First-principles data

We ran MACE-MPA-0 (machine-learned potential) on Sr2TiSnO6 (space group C2/m, monoclinic) and found that its volume per atom is 12.9 A^3/atom.

We ran DFT (PBE) on Y4Sb2Se3 (space group P-43m, cubic) and found that its volume per atom is 36.4 A^3/atom.